DFT results

[PBEsol] blue gold (In2Au): elastic constant C44 = 25.75 GPa, Drude plasma energy (mean over directions) = 7.456 eV, resistivity times mean free path, ρλ (mean over directions) = 11.04 10⁻¹⁶ Ω m², Poisson's ratio (Hill average) = 0.360, longitudinal speed of sound in a polycrystal = 3.172 km/s, transverse speed of sound in a polycrystal = 1.484 km/s
[EAM (force field)] Fe3CoPdNi (P4mm) (remark: doubtful: it relaxed to a cell whose proportions differ from the given one's by over 8%): elastic constant C44 = 107.2 GPa
[SevenNet-l3i5 (machine-learned potential)] Al2Cr2NbTaC2 (P3m1, #156): elastic constant C44 = 70.71 GPa, Poisson's ratio (Hill average) = 0.317, longitudinal speed of sound in a polycrystal = 5.941 km/s, transverse speed of sound in a polycrystal = 3.073 km/s, elastic Debye temperature = 433.6 K
[PET-OMat-S (machine-learned potential)] Ni5Ir6Mn (P4/mmm, #123): elastic constant C44 = 173.9 GPa
[SevenNet-l3i5 (machine-learned potential)] Al5Sb4As (R3m): elastic constant C44 = 16.49 GPa
[GFN1-xTB (tight binding)] Ga3Al3PAs5 (P3m1): elastic constant C44 = 24.57 GPa
[PET-MAD-S 1.6 (machine-learned potential)] Zn7S4Se3 (R3m, #160), ordered R3m structure with 29% unlike-atom pairs: elastic constant C44 = 28.25 GPa, Poisson's ratio (Hill average) = 0.296, longitudinal speed of sound in a polycrystal = 4.888 km/s, transverse speed of sound in a polycrystal = 2.632 km/s, elastic Debye temperature = 317.6 K
[PET-OMat-S (machine-learned potential)] AlGaP2 (R3m, #160), using the GaAlAs2 cell parameters: elastic constant C44 = 39.14 GPa, Poisson's ratio (Hill average) = 0.122, longitudinal speed of sound in a polycrystal = 5.986 km/s, transverse speed of sound in a polycrystal = 3.927 km/s, elastic Debye temperature = 446.0 K
[PET-OMat-S (machine-learned potential)] IrCoSi4 (R-3m): elastic constant C44 = 62.74 GPa
[PET-OMat-S (machine-learned potential)] BiLiS2 (R-3m, #166): elastic constant C44 = 18.42 GPa, Poisson's ratio (Hill average) = 0.277, longitudinal speed of sound in a polycrystal = 3.710 km/s, transverse speed of sound in a polycrystal = 2.061 km/s, elastic Debye temperature = 245.0 K
[PET-MAD-S 1.6 (machine-learned potential)] Hf3W2C5 (I-4m2, #119): elastic constant C44 = 77.95 GPa, Poisson's ratio (Hill average) = 0.344, longitudinal speed of sound in a polycrystal = 5.062 km/s, transverse speed of sound in a polycrystal = 2.469 km/s, elastic Debye temperature = 338.6 K
[PBEsol] L12 Zn3Nb: elastic constant C44 = 101.0 GPa, Poisson's ratio (Hill average) = 0.257, longitudinal speed of sound in a polycrystal = 5.496 km/s, transverse speed of sound in a polycrystal = 3.143 km/s, elastic Debye temperature = 425.6 K